Computed values

HSE06 gives TiIrPtAu in Pmmm a volume per atom of 15.1 Å^3/atom.
HSE06 predicts that K2LuInO4 in P2/m has a calculated bandgap energy of 4.15 eV.
SevenNet-0 (machine-learned potential) predicts that Cu4In3AuSn4 in I-42m has a ΔH_f of -0.02 eV atom⁻¹.
PBEsol gives B1 YN ((001) biaxial strain, ε = +1%) (remark: without LO-TO splitting) a highest optical phonon frequency at Γ of 224 cm⁻¹.
MS-B86bl gives Ba2ZrMnO6 in Fm-3m (remark: not the ground state) a ΔH_f of -2.73 eV atom⁻¹.
M06 predicts that Li2HgBr4 in I-42m (at 0.5 GPa) has a calculated direct gap E_g,dir of 4.254 eV.
r2SCAN predicts that Pb3SiGe4 in R3m (on the lattice of Sn3SiGe4) (remark: without LO-TO splitting) has a highest optical phonon frequency at Γ of 367 cm⁻¹.
PBEsol gives BaIrCuZn in R3m a mass density of 8.617 g cm⁻³, an average nearest-neighbor distance of 2.631 Å, a cell length a of 4.342 Å, a lattice parameter c of 16.24 Å and a ⟨d_NN⟩ (Ba site, 14-fold coordination) of 3.501 Å.